First-principles data

1. a-Si$_{2}$N$_{2}$O (NH$_{2}$: 1.7 nm⁻², OH: 3.4 nm⁻², NH: 3.4 nm⁻²), B2H6 adsorbed, surface cell area 1.18 nm²: transition-state theory on HSE06-D3(BJ)//r2SCAN+rVV10 (remark: not checked against measurements; one patch of a glass that a learned potential made; the slab has a lower form) Arrhenius desorption activation energy of the intact molecule at 250 °C 0.30 eV, lg(k$_{des}$/s⁻¹), molecular desorption, T = 150 °C 11.2, lg(k$_{des}$/s⁻¹), molecular desorption, T = 250 °C 12.0, lg(k$_{des}$/s⁻¹), molecular desorption, T = 350 °C 12.4, lg(k$_{des}$/s⁻¹), molecular desorption, T = 450 °C 12.7
2. 2×1-reconstructed Si(100) slab with both atoms of every dimer singly F-terminated, N atom (bonded to H and 2 C, and to Si of the surface) of intact adsorbed HNMe2, surface concentration Γ = 0.85 nm⁻²: HSE06 ΔSCF on r2SCAN+rVV10 geometries N 1s binding energy (referenced to the vacuum level of the adsorbate-free surface, calibrated to one measured line) 406.51 eV
3. bixbyite In$_{2}$O$_{3}$ in Ia-3, substitutional Si impurity at the In site, indium site of S$_{6}$ point symmetry, charge q = +1, scattering from mobile carriers omitted, [defect] = 1 × 10²⁶ m⁻³: HSE06 (partly with r2SCAN force constants) + T-matrix and Boltzmann transport (remark: the same calculation in r2SCAN missed its lab check on dopants that give free carriers; the defect's scattering is probably a little low) average inverse relaxation time for phonon-defect scattering at 0.5 THz 0.014 ns⁻¹, average inverse relaxation time for phonon-defect scattering at 1 THz 0.24 ns⁻¹, average inverse relaxation time for phonon-defect scattering at 1.5 THz 1.3 ns⁻¹, average inverse relaxation time for phonon-defect scattering at 2 THz 4.4 ns⁻¹, average inverse relaxation time for phonon-defect scattering at 3 THz 33 ns⁻¹, average inverse relaxation time for phonon-defect scattering at 4 THz 59 ns⁻¹
4. elementary step *Al(N(CH$_{3}$)$_{3}$) → *Al + *N(CH$_{3}$)$_{3}$ over Ru(0001): RPBE//rev-vdW-DF2 activation barrier relative to the adsorbed reactant 1.17 eV
5. unpassivated clean GaN(10-10) surface, reaction Ge (adatom) + Ga (top layer) → Ge (top layer) + Ga (adatom) (an adatom's exchange into the top layer), 1.32 nm² supercell: HSE06-D3(BJ)//r2SCAN+rVV10 (remark: not checked against measurements) reaction barrier 1.39 eV, reverse activation energy 1.90 eV
6. Ni$_{2}$Si in Pnma, interstitial F diffusion, F at the maximum of the energy profile for [010] diffusion, with 1 Si and 2 Ni as neighbors: DFT (r2SCAN) d$_{min}$(F-Si) 1.67 angstrom, d$_{min}$(F-Ni) 2.02 angstrom, distance between the F atom and the closest Si site of the perfect lattice 1.07 angstrom, fluorine hopping distance 1.54 angstrom
7. clean α-Al$_{2}$O$_{3}$(0001), F atom (in F4W; bonded to W; one of 3 alike) of reacted WF6 (split into F4W (on Al and O) and 2 × F (on Al)), surface concentration Γ = 0.73 nm⁻²: r2SCAN+rVV10 (remark: other products may be lower) F–W bond length 1.83 angstrom, height above the topmost non-hydrogen atom of the adsorbate-free surface 2.2 angstrom
8. Ca-doped polar orthorhombic HfO$_{2}$ (Pca2₁) with Ca on 3.12% of cation sites and charge-compensating vacancies on 1.56% of O sites, (111)-oriented film at -2% epitaxial strain, biaxial, one Hf$_{31}$CaO$_{63}$ special quasirandom structure, uniform switching through the t-phase: r2SCAN+rVV10 (remark: not checked against measurements; the tetragonal structure is no minimum here, so the path may pass by others) energy barrier to polarisation reversal, ΔE$_{b}$ 61.0 meV per formula unit, relative energy of the reversed state (initial state = 0, dopants not redistributed) 24.1 meV per formula unit, spontaneous polarisation along c, taken as half the switched charge 52.8 μC cm⁻², out-of-plane spontaneous polarization 31.5 μC cm⁻²
9. hydroxylated wurtzite ZnO(0001), with 5.6 bridging OH per nm², C atom (bonded to 2 H, O and C) of intact adsorbed EtOH, coverage 0.92 per nm²: HSE06 ΔSCF on r2SCAN+rVV10 geometries (remark: the slab has an unscreened polarization field; the slab's own field lowers the top's lines by roughly 0.2 eV against the substrate's; at best metastable, as a reacted form is lower; a bond of the surface opens) C 1s binding energy (referenced to the vacuum level of the adsorbate-free surface, calibrated to one measured line) 290.12 eV
10. ligand exchange in water (C$_{2}$H$_{7}$NO + [Co(H$_{2}$O)$_{6}$]³⁺ ⇌ [Co(C$_{2}$H$_{7}$NO)(H$_{2}$O)$_{4}$]³⁺ + 2 H$_{2}$O), ligand, in any protonation state: ethanolamine: DLPNO-CCSD(T)/CBS//B3LYP-D4 plus ωB97M-V/SMD solvation with no outer waters (remark: the same calculation in ωB97M-V/SMD missed its lab check; the method's mean absolute error on like measurements is 9.5 log units) log K for binding at 25 °C 18.6
11. molecular O$_{2}$ at an interstitial site in a-InGaZnO$_{4}$, charge 0, as a triplet O2 molecule, with O bonded to Zn at 2.47 Å, and O bonded to In at 2.52 Å, In at 2.59 Å: DFT (r2SCAN) (remark: a learned potential made the glass) length of the O-O bond 1.224 angstrom, highest harmonic frequency from a partial Hessian of the defect atoms only 1438 cm⁻¹, average Bader effective charge of the O in question -0.12 e
12. C substituting for Si at the Σ3 (111)[1-10] symmetric tilt grain boundary in fluorite NiSi2, one solute atom per 0.88 nm²: DFT (r2SCAN) (remark: not checked against measurements) energy change on moving the solute from a substitutional site in bulk NiSi$_{2}$ to the most stable segregation site -0.05 eV
13. gas-phase reaction Ca(OMe)2 → Ca(OMe) + OMe: a collision-limit estimate on r2SCAN-D4//PBE0-D3(BJ) (remark: not checked against measurements) common logarithm of an upper bound on the high-pressure-limit rate constant in s⁻¹ at 200 °C -24.3, common logarithm of an upper bound on the high-pressure-limit rate constant in s⁻¹ at 300 °C -16.9, common logarithm of an upper bound on the high-pressure-limit rate constant in s⁻¹ at 400 °C -11.8
14. amorphous SiO$_{2}$ with a surface OH density of 4.1 nm⁻², C atom (in C4H10AlO; bonded to H, O and 2 C) of reacted AlMe2(OiPr) (split into C4H10AlO (on O) and CH3 (on Si)), surface concentration Γ = 0.69 nm⁻²: HSE06 ΔSCF on r2SCAN+rVV10 geometries (remark: its lab check passed, but had no case like this; one small patch, and a learned potential made the glass; the surface is metastable, as it has a lower form; other products may be lower) C 1s binding energy (referenced to the vacuum level of the adsorbate-free surface, calibrated to one measured line) 292.21 eV
15. COOH adsorbate on CoSi$_{2}$(111), Si-terminated: r2SCAN+rVV10//rev-vdW-DF2 (remark: the same calculation in rev-vdW-DF2 missed its lab check) ΔE$_{form}$ with H$_{2}$O, CH$_{4}$ and H$_{2}$ gases as the energy reference 1.30 eV
16. third transition state in the aqueous cleavage of the Si-N bond of Si(NH2)F2-NH2 (a cluster model of silicon nitride) by water, 3 further explicit waters, in pure water, associative path; at this point: 2 H transfers: ωB97M-V/SMD//B3LYP-D4 WBI(Si–N_leaving) 0.65, net atomic charge of the silicon centre from intrinsic atomic orbitals 1.88 e, intrinsic atomic orbital (IAO) charge of the departing nitrogen -0.97 e
17. HF$_{2}$⁻ attack in water that opens the SiF$_{2}$O(SiH$_{2}$O)$_{2}$ ring (a cluster mimicking strained SiO$_{2}$) at the Si–O bond of SiF$_{2}$-O, 3 added explicit waters, c(etchant) = 1 mol/L, associative path instead of the lowest path located: ωB97M-V/SMD//B3LYP-D4 (remark: this method missed its lab check) activation free energy at 25 °C (largest rise from the reactants or any earlier minimum) 18.1 kJ mol⁻¹
18. gas-phase reaction RuO3 → RuO2 + O: a collision-limit estimate on ωB97M(2)//PBE0-D3(BJ) with Lindemann falloff (remark: not checked against measurements; the products need a change of spin) log10 of the upper limit to the rate constant in s⁻¹ at 300 °C in 100 Pa of N$_{2}$ -27.3
19. clean W(100), one impact of a neutral 25 eV He atom, incident along the normal, on a line that passes 1.08 Å from W at the top and 1.44 Å from W 1.5 Å below the top, slab at 0 K: r2SCAN molecular dynamics (remark: one trajectory, not a mean) E$_{kin}$ of the remaining atoms at the final time step (105 fs) 1.52 eV, ΔE$_{pot}$ at end of run (105 fs) 2.67 eV, energy transferred to the surrounding solid, modelled by damping, over the full 105 fs trajectory 0.30 eV
20. amorphous In-Ga-Zn-O (In:Ga:Zn = 5:1:3), O atom (bonded to 3 In and 1 Zn at 2.03 to 2.34 Å), quenched sample no. 4, free of defects: DFT (r2SCAN) (remark: such values missed their lab check; a learned potential made the glass; the sign means little, as η is near 1) NQCC C_Q for ¹⁷O -1.39 MHz, η$_{Q}$ 0.97
21. the gas-phase ion-pair formation e⁻ + TaO2Br → TaOBr⁺ + O⁻ + e⁻: r2SCAN-D4//ωB97X-D3(BJ) (remark: not checked against measurements) thermodynamic energy threshold E$_{thr}$ at 0 K 13.38 eV
22. amorphous In-Ga-Zn-O (In:Ga:Zn = 2:1:1), In atom (bonded to 6 O at 2.06 to 2.21 Å), quenched sample no. 4, free of defects: HSE06 on r2SCAN geometries (remark: such values missed their lab check, which had only other elements; a learned potential made the glass) ¹¹⁵In quadrupole coupling C_Q (eQV_zz/h) -161 MHz
23. monoclinic HfO2 in P21/c, Co on Hf's site, net spin 4 μB at charge +1 and 5 μB at charge 0, in a metastable form at charge +1: hybrid DFT (HSE06) (remark: the same atoms are lower as another defect; may be a broken-symmetry spin state; the host itself traps this carrier about as well) (0/+) donor level above the valence band 0.30 eV, (0/+) donor level below the conduction band 5.42 eV
24. single-layer GeS with the SnS-type structure, at +2% biaxial strain, in a form with the polar displacement turned along the zigzag axis, on the polar form's lattice: DFT (LDA) (remark: not checked against measurements) relative energy (polar phase set to zero) 100.62 meV per 4-atom cell